HSE06 run on Sr2Rh5Zn5 (No. 47), neutral Sr vacancy defect (next to 12 Rh and 6 Zn), 24-atom cell finished: average DOS within approximately ±0.4 eV of the Fermi level = 0.370 states/eV per atom
r2SCAN run on ScSbSe3, Pb substituting for Sb in a sheet, 1 in 4 finished: cell parameter a = 3.925 angstrom, lattice parameter b = 7.058 angstrom, thickness excluding van der Waals radii = 6.603 angstrom, avg. dopant–NN distance (3 neighbors) = 2.830 angstrom, relative variation of the area per atom = 0.698 %
r2SCAN run on Ge9C (No. 8) finished: formation enthalpy = 0.21 eV/atom
HSE06 run on Co2Pd2Ni (No. 160), (11-20) surface plane, 6.5 Å film (remark: doubtful: the run may have ended in a false, metastable or unconverged electronic or spin state) finished: net magnetic moment μ = 1.11 Bohr magnetons per atom
SevenNet-0 (machine-learned potential) run on PtPd4Ni4 (No. 139), Au substituting for Ni, 1 in 12 finished: ΔE_sub = 0.24 eV
r²SCAN+D3(BJ)-ATM run on TaWMo2 (No. 123), neutral W-on-Mo antisite defect, 32-atom cell finished: average DOS within approximately ±0.4 eV of the Fermi level = 0.441 states/eV per atom
r2SCAN run on FeB-type zirconium monogermanide, (001) surface plane, 10.7 Å film finished: surface energy γ = 1.39 J m-2
HSE06 run on TaRuCo2 (No. 139), (100) surface plane, 3.7 Å film finished: net magnetic moment μ = 0.96 Bohr magnetons per atom
HSEsol run on V4C2PS (No. 187), neutral S vacancy defect, 32-atom cell finished: average DOS within approximately ±0.4 eV of the Fermi level = 0.398 states/eV per atom
HSE06 run on Ti3CS (Cmcm), neutral C vacancy, 30-atom cell finished: average DOS within approximately ±0.4 eV of the Fermi level = 0.332 states/eV per atom
EAM (force field) run on MoCo5 (No. 189) finished: bulk modulus B = 170 GPa
HSE06 run on IrBiO4 (No. 14), (001) surface plane, 3.7 Å film finished: EA = 4.38 eV
rev-vdW-DF2 run on Hf2Zr2S5Te3 (P1), neutral Te-on-S antisite (site 4 of 5), 24-atom cell finished: average DOS within approximately ±0.4 eV of the Fermi level = 0.194 states/eV per atom
HSE06 run on ZrTi2Ni9 (No. 166), (0001) surface plane, 12.5 Å film finished: theoretical electronic band gap = 0.00 eV
LAK run on AlSiO3 (No. 162) finished: harmonic average of the effective mass of holes over crystal directions = 0.895 mₑ
DD-r²SCANH run on PdGeS2Se (No. 12), P substituting for S (2-fold site), 1 in 12 finished: theoretical largest spacing between adjacent energy levels near the Fermi level = 1.556 eV, theoretical occupied-unoccupied gap = 1.556 eV, M_tot per cell = 1 Bohr magnetons, highest spin moment of any atom = 0.476 Bohr magnetons
vdW-DF3-opt2 run on W3Mo2S7Se3 (No. 8), atomically thin sheet, 2 layers (remark: doubtful) finished: valence band maximum below the vacuum level = 4.96 eV
BLYP+D3(BJ) run on AlSe (P63mc), sheet, 2 layers finished: valence band maximum below the vacuum level = 5.09 eV
r²SCAN+rVV10 run on niobium oxide arsenate (No. 85), Sn substituting for Nb, 1 in 4 finished: M_tot per cell = 1 Bohr magnetons, highest spin moment of any atom = 0.744 Bohr magnetons
r²SCAN+SOC run on rhombohedral bismuth, substitutional Rh, 1 in 32 (remark: doubtful: it includes the strain energy of another functional's geometry) finished: ΔE_sub = 1.36 eV
SevenNet-l3i5 (machine-learned potential) run on Ca5AuZn4 (No. 123), neutral Ca vacancy defect (site 2 of 3), 40-atom cell, from the pure elements finished: energy of formation = 1.38 eV
LDA run on HfNiGe (No. 186), (10-10) surface plane, 14.0 Å film (remark: doubtful: it includes the strain energy of another functional's geometry) finished: surface energy γ = 2.75 J m-2
SevenNet-0 (machine-learned potential) run on Nb3Ir (No. 223), Ge substituting for Nb, 1 in 24 finished: ΔE_sub = 0.55 eV
HSE06 run on IrIn2O6 (No. 136), (001) surface plane, 9.8 Å film (remark: doubtful: it includes the strain energy of another functional's geometry) finished: surface energy γ = 1.50 J m-2